DFT results

substitutional Cl on the Al site of the Σ9(221)[1-10] symmetric tilt grain boundary in CsCl-type RuAl, 3.75 at/nm² of solute; LAK + Landauer transport (remark: the same calculation in r2SCAN missed its lab check on pure metals' clean boundaries; may not be converged); impurity-induced excess boundary resistance (resistance × area) 0.818 fΩ m²; area-specific resistance 1.72 fΩ m²; mean electron reflection probability 70.3 %; ballistic Landauer conductance per unit area 0.4092 ×10¹⁵ S/m²
Si solute at the Σ7(0001) twist GB in hcp Ru, replacing Ru, 0.75 solute atoms per nm²; r²SCAN + Landauer transport (remark: this method missed its lab check on pure metals' clean boundaries; may not be converged); impurity-induced excess boundary resistance (resistance × area) 0.011 fΩ m²; area-specific resistance 0.638 fΩ m²; mean electron reflection probability 51.8 %; ballistic Landauer conductance per unit area 0.8122 ×10¹⁵ S/m²
O at the asymmetric 35.4° grain boundary (1 -4 1)/(-11 -4 5) (Σ27) in bcc Mo, putative ground state, 1.58 solutes/nm²; LAK + Landauer transport (remark: the same calculation in r2SCAN missed its lab check on pure metals' clean boundaries; the solute changed the boundary's structure); impurity-induced excess boundary resistance (resistance × area) 0.108 fΩ m²; area-specific resistance 1.10 fΩ m²; average probability that an electron coming from the (1 -4 1) grain is reflected 56.9 %; average probability that an electron coming from the (-11 -4 5) grain is reflected 56.1 %; ballistic Landauer conductance per unit area 0.5116 ×10¹⁵ S/m²
Cl-doped Σ13 (510)[001] symmetric tilt GB in fcc Cu, replacing Cu, 3.07 solute atoms per nm²; PBEsol + Landauer transport (remark: the same calculation in r2SCAN missed its lab check on pure metals' clean boundaries; may not be converged); impurity-induced excess boundary resistance (resistance × area) 0.41 fΩ m²; area-specific resistance 0.521 fΩ m²; mean electron reflection probability 37.1 %; ballistic Landauer conductance per unit area 0.7122 ×10¹⁵ S/m²
substitutional Cu on the Ni site of the Σ9(221)[1-10] symmetric tilt grain boundary in CsCl-type NiAl, 1.35 at/nm² of solute; r²SCAN + Landauer transport (remark: this method missed its lab check on pure metals' clean boundaries; a lower structure may exist; may not be converged); impurity-induced excess boundary resistance (resistance × area) -0.040 fΩ m²; area-specific resistance 1.08 fΩ m²; mean electron reflection probability 53.3 %; ballistic Landauer conductance per unit area 0.4953 ×10¹⁵ S/m²